TM gives Hf4Cr2ZnCd (space group Pmmm) (1 + 1 superlattice) a theoretical band gap of 0.00 eV.
HSE06 gives cubic TiGaRuIr (space group F-43m) (m/n superlattice, m = 1, n = 1) a theoretical band gap of 0.54 eV.
PBEsol predicts that BaCaPt4Bi2Sb2 (space group Pm) (1 + 1 superlattice) has a theoretical band gap of 0.00 eV.
HSE06 predicts that trigonal GdLuO3 (space group P-3m1) (m/n superlattice, m = 2, n = 2) has a theoretical band gap of 5.66 eV.
r2SCAN-L gives monoclinic Ni2GaSnAl (space group P2/c) (m/n superlattice, m = 2, n = 2) a theoretical band gap of 0.00 eV.
HISS gives trigonal TaNbPt2Se6Te2 (space group P3m1) (m/n superlattice, m = 2, n = 2) a theoretical band gap of 0.00 eV.
HSEsol+SOC predicts that trigonal Sc2TaNbN4 (space group P3m1) (m/n superlattice, m = 3, n = 3) has a theoretical band gap of 0.33 eV.
HSE06@PBE gives trigonal ordered ZnSe0.5S0.5 (space group P3m1) (m/n superlattice, m = 2, n = 2) a theoretical band gap of 2.49 eV.